First-principles data

compound  space group  system  theory  mean transverse strain [%]
C40 chromium disilicide  -  uniaxial [0001] strain of -1.2%  r2SCAN  0.270
stannite-type Cu2HgGeS4  -  uniaxial [110] strain of -1.5%  r2SCAN  0.493
NaAg2ScCl6  R-3  uniaxial [1-100] strain of +1%  r2SCAN  -0.353
MgHgSn2P4  I-4  uniaxial [001] strain of +1.6%  HSE06  -0.562
BaSrTe2  P4/mmm  uniaxial [001] strain of +1%  r2SCAN  -0.116
Hg2Zn4S3Se3  P3m1  uniaxial [0001] strain of +2%  HSE06  -0.542
La6InAgZn4  I4/mmm  uniaxial [001] strain of +2.4%  r2SCAN  -0.928
Pt3SSe2Te3  P3m1  uniaxial [1-100] strain of +2%  r2SCAN+D3(BJ)  -1.118